the W-Ir compound WIr₇ (space group Fm3̄m) was studied in GFN1-xTB (tight binding) (remark: without LO-TO splitting), where its top optical phonon equals 143 cm⁻¹. Hf₄BP₃ (space group Pm3̄m) was studied in SevenNet-0 (machine-learned potential), where its shear modulus (Hill average) equals 49.03 GPa, its Young's modulus (Hill average) equals 131.1 GPa, its elastic constant C11 equals 266.7 GPa, its elastic constant C12 equals 67.70 GPa, its elastic constant C44 equals 29.22 GPa and its Poisson's ratio (Hill average) equals 0.337.